{"formula": "AgSn2Sb3(110) surface", "sg": "Immm, no. 71", "xc": "r²SCAN", "specific surface energy [J/m2]": 0.41}
{"formula": "tetragonal Nb5Ge3(114) surface", "xc": "r²SCAN+rVV10", "specific surface energy [J/m2]": 2.49}
{"formula": "La2Pt4B(10-1) surface", "sg": "P2_1/m, no. 11", "xc": "GGA-PBEsol", "specific surface energy [J/m2]": 1.04}
{"formula": "CaFe4Al8", "sg": "I4/mmm", "case": "(110) surface", "xc": "r²SCAN", "specific surface energy [J/m2]": 1.74}
{"formula": "ZnTiTa2O8(11-1) surface", "sg": "P2, no. 3", "xc": "r²SCAN", "remark": "may be polar", "specific surface energy [J/m2]": 1.26}
{"formula": "V6CoSi(110) surface", "sg": "Pm-3, no. 200", "case": "no spin", "xc": "r²SCAN", "specific surface energy [J/m2]": 3.06}
{"formula": "Cu2CdSiTe3S", "sg": "Cm", "case": "(111) surface", "xc": "r²SCAN+rVV10", "specific surface energy [J/m2]": 0.52}
{"formula": "zinc-blende ZnSe", "sg": "F-43m", "case": "(100) surface", "xc": "r²SCAN+rVV10", "specific surface energy [J/m2]": 0.73, "experimental value": "ZnSe (F-43m): surface energy 0.6 J/m² ((110) face, fracture energy, fracture experiments)"}
{"formula": "ScNbN2(110) surface", "sg": "P4/mmm, no. 123", "xc": "r²SCAN+rVV10", "specific surface energy [J/m2]": 1.66}
{"formula": "Hf2Ni3Si(11-20) surface", "sg": "P6_3/mmc, no. 194", "case": "no spin", "xc": "r²SCAN", "specific surface energy [J/m2]": 2.29}
{"formula": "BiAs(01-15) surface", "sg": "R3m, no. 160", "xc": "rev-vdW-DF2", "specific surface energy [J/m2]": 0.48}
{"formula": "NbW(101) surface", "sg": "Cmmm, no. 65", "xc": "r²SCAN", "specific surface energy [J/m2]": 3.19}